First-principles data

La₄ThP₃S₂ (I4/mmm, tetragonal)
functional: DFT (r2SCAN)
magnetic moment per atom: 0.00 Bohr magnetons per atom

Mn2Ga3 (P4/m)
functional: DFT (r2SCAN)
magnetic moment per atom: 0.00 Bohr magnetons per atom

PTeO₃F₃ (Cc, monoclinic)
functional: DFT (r2SCAN)
magnetic moment per atom: 0.00 Bohr magnetons per atom

Cu₅Ga₃O₈ (R3̄m, rhombohedral)
functional: DFT (r2SCAN)
magnetic moment per atom: 0.00 Bohr magnetons per atom